Computed values

With PBEsol on r2SCAN+rVV10 geometries, we obtain for a vacuum-separated ZrO2 (001) slab containing 6 cation layers and constructed from the monoclinic structure (space group P21/c) (2×1, no adsorbates, 2 Al_Zr + 1 V_O / 54 Å², dopants in the outermost cation layer) (remark: the same calculation in r2SCAN+rVV10 missed its lab check; the doped film is only metastable with the dopants in the middle) a segregation energy from the film's middle (negative if favorable) of -0.792 eV per Al.